{"formula": "dried amorphous SiO2 surface with strained, exposed Si and a free OH density of 1.4 nm⁻²", "case": "surface Si atom (bonded to 4 O, and to O of the adsorbate; 0.8 Å below the adsorbate-free surface's top heavy atom) beside intact adsorbed Hf(MeCp)2Me(OMe), at a coverage of 0.69/nm²", "xc": "r²SCAN+rVV10", "remark": "one small patch, and a learned potential made the glass; the surface is metastable, as it has a lower form", "shortest Si–O bond length [Å]": 1.67, "maximum Si–O bond length [Å]": 1.97, "surface–adsorbate Si–O bond length [Å]": 1.70}
{"formula": "ZnInGaO4", "sg": "R3m", "case": "P on O's site, ordered model, (3 Ga + 1 Zn)-coordinated O site, charge -1, no free-carrier scattering, 1e20 defects/cm³, averaged over directions", "xc": "r²SCAN + T-matrix and Boltzmann transport", "remark": "this method missed its lab check on dopants that give free carriers; the defect's scattering is probably a little low; the real, disordered material conducts heat much less well; probably a little high, from the phonon mesh", "relative reduction in κ_ph (300 K) [%]": 31, "defect-induced thermal resistivity at 300 K [m K/kW]": 18}
{"formula": "B2H6* on m-HfO2(001) fluorinated with 7.6 bridging F per nm²", "case": "molecular adsorption, coverage 0.95 nm⁻²", "xc": "r²SCAN+rVV10", "remark": "one of several forms of this termination; the surface is metastable, as it has a lower form; at best metastable, as a reacted form is lower in r2SCAN+rVV10", "Q_Bader(adsorbate), net [e]": 0.05, "vacuum level shift upon adsorption [eV]": -0.33}
{"formula": "Si(100)-(2×1), with one Cl on each dimer atom", "case": "etch step (*Si)SiCl3 + Cl(g) → *Si• + SiCl4(g) (Cl• breaking the last Si-Si back bond; once the site has reacted with 2 Cl2; Ge in place of one of the site's Si neighbours), 1.18 nm² cell", "xc": "transition-state theory on HSE06-D3(BJ)//r²SCAN+rVV10 with a ωB97M-V cluster correction", "remark": "r2SCAN+rVV10 missed its lab check on barriers; a lower path may exist; includes the strain of a crowded layer; semilocal DFT tends to lower or remove radicals' barriers; without the halogen atom's spin-orbit coupling", "log10 of the rate per empty site in s⁻¹ for gas-phase reactant at 1 Torr crossing the barrier at 25 °C": -3.5, "log10 of the rate per empty site in s⁻¹ for gas-phase reactant at 1 Torr crossing the barrier at 250 °C": -0.1, "log10 of the rate per empty site in s⁻¹ for gas-phase reactant at 1 Torr crossing the barrier at 600 °C": 1.8}
{"formula": "neutral Sr atom interacting with a neutral W atom in vacuum", "case": "lowest electronic state found, relative to the separated-atom limit", "xc": "scalar-relativistic PBE0", "remark": "not checked against measurements; lacks spin-orbit coupling, which matters here", "interaction potential at an internuclear distance of 1.1 Å [eV]": 144.4, "interaction potential at an internuclear distance of 1.2 Å [eV]": 93.29, "interaction potential at an internuclear distance of 1.3 Å [eV]": 61.08, "interaction potential at an internuclear distance of 1.4 Å [eV]": 39.93, "interaction potential at an internuclear distance of 1.5 Å [eV]": 25.66, "interaction potential at an internuclear distance of 1.6 Å [eV]": 16.37}
{"formula": "an adlayer of BH on Ir(111)", "case": "1.03 nm² cell", "xc": "rev-vdW-DF2", "work function at an adsorbate density of 23.3 nm⁻² [eV]": 4.36, "mean net charge per adsorbate from Bader analysis, coverage 23.3 per nm² [e]": 0.22}
{"formula": "CH3N(C)CH2 adsorbed on the Ru (0001) facet", "xc": "rev-vdW-DF2", "remark": "this method missed its lab check", "formation energy referenced to gas-phase CH4, NH3 and H2 [eV]": 2.46}